crystal; system; functional; remark; result
the reaction CH3CCH* → CH3CC* + H* on Al/Ni-terminated NiAl(110) precovered with 5.3 Al(CH3) per nm²; 0.94 nm² cell; harmonic transition-state theory on RPBE//rev-vdW-DF2; the layer rearranges into a higher form than its reference, and a lower one may exist; "log10 of the forward rate constant in s⁻¹ (200 °C) -2.2; log10 of the forward rate constant in s⁻¹ (300 °C) 0.7; log10 of the forward rate constant in s⁻¹ (400 °C) 2.8; log10 of the backward rate constant in s⁻¹ (300 °C, per site at unit coverages) 1.4"
surface reaction CH3OH_ads → CH3_ads + OH_ads on Ru(10-15) with an O precoverage of 8.9 × 10¹⁴ atoms/cm²; 1.35 nm² cell; harmonic transition-state theory on RPBE//rev-vdW-DF2; the search may have missed a lower arrangement of the layer; "log10 of the forward rate constant in s⁻¹ (200 °C) -5.2; log10 of the forward rate constant in s⁻¹ (300 °C) -2.0; log10 of the forward rate constant in s⁻¹ (400 °C) 0.3; log10 of the reaction probability per collision from the gas (300 °C, if the layer doesn't block it) -16.2"
surface reaction CH3O_ads → CH3_ads + O_ads on HfN(100), Hf/N termination; -; harmonic transition-state theory on RPBE//rev-vdW-DF2; -; "log10 of the forward rate constant in s⁻¹ (200 °C) -9.4; log10 of the forward rate constant in s⁻¹ (300 °C) -5.6; log10 of the forward rate constant in s⁻¹ (400 °C) -3.0; log10 of the backward rate constant in s⁻¹ (300 °C, per site at unit coverages) -12.7"
splitting of chemisorbed CH3NCH into adsorbed CH3NC and a hydrogen adatom on Si-terminated Mo5Si3(110); -; harmonic transition-state theory on r²SCAN+rVV10//rev-vdW-DF2; "the same calculation in rev-vdW-DF2 missed its lab check on barriers; the barrier may be too low, as DFT didn't follow the whole path; a much lower path may exist"; "log10 of the forward rate constant in s⁻¹ (200 °C) 1.8; log10 of the forward rate constant in s⁻¹ (300 °C) 4.1; log10 of the forward rate constant in s⁻¹ (400 °C) 5.8; log10 of the backward rate constant in s⁻¹ (300 °C, per site at unit coverages) 5.1"
reaction NiCl2* + SiI3* → NiCl* + SiClI3* on Ni/Si-terminated NiSi(010) (axes b < a < c); -; harmonic transition-state theory on RPBE//rev-vdW-DF2; "an adsorbate has partly split; a reactant or product has no intact minimum; further bonds break past the saddle"; "log10 of the forward rate constant in s⁻¹ (200 °C, per site at unit coverages) 7.7; log10 of the forward rate constant in s⁻¹ (300 °C, per site at unit coverages) 8.6; log10 of the forward rate constant in s⁻¹ (400 °C, per site at unit coverages) 9.2"
N2H4(a) → NH2NH(a) + H(a) on the Mo(321) surface with a preadsorbed bromine density of 6.3 atoms/nm²; 1.11 nm² cell; harmonic transition-state theory on RPBE//rev-vdW-DF2; the barrier may be too high, as the path starts above the reactants' lowest state; "log10 of the forward rate constant in s⁻¹ (200 °C) 6.8; log10 of the forward rate constant in s⁻¹ (300 °C) 7.8; log10 of the forward rate constant in s⁻¹ (400 °C) 8.6; log10 of the backward rate constant in s⁻¹ (300 °C, per site at unit coverages) 0.8"
Ta(CH3)2* → Ta(CH2)(CH3)* + H* on the N-terminated ε-TaN(10-11) surface; -; harmonic transition-state theory on optB88-vdW//rev-vdW-DF2; the same calculation in rev-vdW-DF2 missed its lab check on barriers; "log10 of the forward rate constant in s⁻¹ (200 °C) 9.4; log10 of the forward rate constant in s⁻¹ (300 °C) 10.1; log10 of the forward rate constant in s⁻¹ (400 °C) 10.6; log10 of the backward rate constant in s⁻¹ (300 °C, per site at unit coverages) 4.2"
elementary step Ir(CH2CHCH2)(CH2CHCH)* + * → Ir(CH2CHCH2)* + CH2CHCH* on Ir(100); -; harmonic transition-state theory on rev-vdW-DF2; this method missed its lab check on barriers; "log10 of the forward rate constant in s⁻¹ (200 °C) 8.9; log10 of the forward rate constant in s⁻¹ (300 °C) 9.7; log10 of the forward rate constant in s⁻¹ (400 °C) 10.2; log10 of the backward rate constant in s⁻¹ (300 °C, per site at unit coverages) 7.7"
cyclo[CH2CH2CH2CH2CH2]* + * → cyclo[CH2CH2CH2CH2CH]* + H* over Rh(100); -; harmonic transition-state theory on RPBE//rev-vdW-DF2; the reactant is unbound in this method, so this means little; "log10 of the forward rate constant in s⁻¹ (200 °C) 6.5; log10 of the forward rate constant in s⁻¹ (300 °C) 7.6; log10 of the forward rate constant in s⁻¹ (400 °C) 8.4"
Al(acac)(CH3)2* → Al(CH3)2* + acac* on the Al-terminated Ni2Al3(10-11) surface; acac: acetylacetonate; harmonic transition-state theory on optB88-vdW//rev-vdW-DF2; "the same calculation in rev-vdW-DF2 missed its lab check on barriers; DFT didn't follow the whole path"; "log10 of the forward rate constant in s⁻¹ (200 °C) 1.8; log10 of the forward rate constant in s⁻¹ (300 °C) 4.0; log10 of the forward rate constant in s⁻¹ (400 °C) 5.6; log10 of the backward rate constant in s⁻¹ (300 °C, per site at unit coverages) 8.9; log10 of the reaction probability per collision from the gas (300 °C) 0.0"
Ru(CH3)F4* fragmentation step giving RuF4* + CH3* on a RuAl(110) slab with an Al/Ru mixed termination; -; harmonic transition-state theory on r²SCAN+rVV10//rev-vdW-DF2; "the same calculation in rev-vdW-DF2 missed its lab check on barriers; the barrier may be far too high, as the top wasn't joined to the reactant; no saddle, as the path falls straight to the products; the slab's lower magnetic state isn't used"; "log10 of the forward rate constant in s⁻¹ (200 °C) 8.5; log10 of the forward rate constant in s⁻¹ (300 °C) 9.1; log10 of the forward rate constant in s⁻¹ (400 °C) 9.6"
the reaction N(CH3)2* → CH3NCH2* + H* on Al-terminated θ-CuAl2(001) precovered with 13.7 O per nm²; 1.46 nm² cell; harmonic transition-state theory on optB88-vdW//rev-vdW-DF2; "the same calculation in rev-vdW-DF2 missed its lab check on clean surfaces' barriers; the surface itself rearranges; the layer rearranges into a lower form than its reference; the layer has a lower arrangement that the search missed; the barrier may be too high, as the path starts above the reactants' lowest state; counts from the reactant's rearranged layer; the top may be too high, as its layer is in a higher form than the reactant's; may include a further rebuilding of the surface"; "log10 of the forward rate constant in s⁻¹ (200 °C) -10.4; log10 of the forward rate constant in s⁻¹ (300 °C) -6.2; log10 of the forward rate constant in s⁻¹ (400 °C) -3.3"
surface reaction CH2CHCH* + O* ⟶ CH2CHC* + OH* on the Pt(111) slab; -; harmonic transition-state theory on rev-vdW-DF2; this method missed its lab check on barriers; "log10 of the forward rate constant in s⁻¹ (200 °C, per site at unit coverages) 0.3; log10 of the forward rate constant in s⁻¹ (300 °C, per site at unit coverages) 2.6; log10 of the forward rate constant in s⁻¹ (400 °C, per site at unit coverages) 4.3; log10 of the backward rate constant in s⁻¹ (300 °C, per site at unit coverages) 1.6"
the reaction Al(C2H5)(dmap)* → Al(dmap)* + C2H5* on Al/Cu-terminated η2-CuAl(001) (axes b < c < a); dmap: 1-dimethylamino-2-propoxide; harmonic transition-state theory on rev-vdW-DF2; this method missed its lab check on barriers; "log10 of the forward rate constant in s⁻¹ (200 °C) 4.2; log10 of the forward rate constant in s⁻¹ (300 °C) 5.6; log10 of the forward rate constant in s⁻¹ (400 °C) 6.7; log10 of the backward rate constant in s⁻¹ (300 °C, per site at unit coverages) 4.1"
the reaction AlH3(N(CH3)3)* → AlH3* + N(CH3)3* on Al/Ir-terminated IrAl(110) precovered with 2.9 PF3 per nm²; 1.02 nm² cell; harmonic transition-state theory on RPBE//rev-vdW-DF2; "a bond is so stretched that an adsorbate may be little more than its pieces; it may split as it lands; only an estimate, as no saddle converged; may be too fast, as any rise to the separated fragments isn't counted"; "log10 of the forward rate constant in s⁻¹ (200 °C) 3.1; log10 of the forward rate constant in s⁻¹ (300 °C) 4.8; log10 of the forward rate constant in s⁻¹ (400 °C) 6.0"
CoH* -> Co* + H* on Co/Si-terminated CoSi2 (110); -; harmonic transition-state theory on r²SCAN+rVV10//rev-vdW-DF2; the same calculation in rev-vdW-DF2 missed its lab check on barriers; "log10 of the forward rate constant in s⁻¹ (200 °C) 9.8; log10 of the forward rate constant in s⁻¹ (300 °C) 10.3; log10 of the forward rate constant in s⁻¹ (400 °C) 10.7; log10 of the backward rate constant in s⁻¹ (300 °C, per site at unit coverages) 9.1"